CaAgZnAl2 [Imm2] by r2SCAN → mean atomic volume 20.1 Å³/atom
Ba2I6RbTl [R3] by PET-MAD-S 1.6 (machine-learned potential) → bulk modulus 12 GPa
Pb5SrTe6 [C2/m], ε_biax = +1.5% in the (010) plane by PBEsol (remark: without LO-TO splitting) → highest Γ-point phonon frequency 123 1/cm
KLaO4RbY [P2/m] by SCAN → hole effective mass mh* harmonically averaged over directions 1.236 mₑ
GaN2Sc [Pmm2] by HSE06 → calculated minimum direct band gap 2.479 eV
GeZr2 [P4/nmm] by HSE12s → mean atomic volume 20.1 Å³/atom
AgBrCaSe [R-3m] by DD-PBE0 → calculated bandgap 3.04 eV
Cd2MgS2Te [P3m1] by PET-OMAD-S (machine-learned potential) (remark: without LO-TO splitting) → highest Γ-point phonon frequency 297 1/cm
CaF6Re [R-3m], at the lattice parameters of SrReF6 by DD-RSH-CAM → net magnetic moment μ 0.38 μB per atom
Bi2Cu2O2SSe [P4mm], under uniaxial strain of +2.4% in the [001] direction, other dimensions fixed by MACE-MPA-0+D3(BJ) (machine-learned potential) (remark: without LO-TO splitting) → highest Γ-point phonon frequency 409 1/cm
NiV [P2_1/m], ε_[010] = +1.6%, uniaxial by HSE06 → calculated bandgap 0.00 eV
CuNb2Sb3 [P-4m2], +1.5% uniaxial strain along [001] by r2SCAN (remark: without LO-TO splitting) → highest Γ-point phonon frequency 218 1/cm
In3SbSe2 [Immm], at 0.5 GPa by HSE06 (remark: without LO-TO splitting) → highest Γ-point phonon frequency 164 1/cm
HgKNaTe2 [I-4m2] by PET-OMat-S (machine-learned potential) → elastic stiffness coefficient c11 35.95 GPa, elastic stiffness coefficient c12 8.47 GPa, elastic stiffness coefficient c13 7.29 GPa, elastic stiffness coefficient c33 29.30 GPa, elastic stiffness coefficient c44 0.09 GPa
Ti2VCN2 [I4/mmm], on the lattice of Ti2HfCN2 by LDA → calculated bandgap 0.00 eV
MoO6W [Pma2] by r2SCAN (remark: doubtful: the cell and its end members may not have kept one structure) → ΔE_mix vs. Pbcm WO3 and Pbcm MoO3 4.079 meV/atom
InO2Rb [R-3m] by BEEF-vdW → mean atomic volume 16.4 Å³/atom
Co2NbSi2Ta [P-4m2] by HSE06 → mean atomic volume 14.4 Å³/atom
Hg2S4Se3Zn5 [R3m] by Stillinger-Weber (force field) → lowest optical phonon frequency at Γ (imaginary shown as negative) 28.66 1/cm
γ-InSe [R3m], under +2.25% shear between [1-100] and [11-20] by vdW-DF2 → strain-induced change in total energy 0.938 meV/atom, σ_shear 0.392 GPa
AlCa2GaNb2O10 [C2] by r2SCAN (remark: without LO-TO splitting) → highest Γ-point phonon frequency 905 1/cm
B2TiZr [Amm2] by PBEsol → λ 0.394, mean free path le of conduction electrons at 300 K 4.308 nm
AgAu4Ni [P4/mmm] by HSE06 → mean atomic volume 16.3 Å³/atom
MgPb2SSe2 [P-3m1] by LAK → E_form -0.88 eV per atom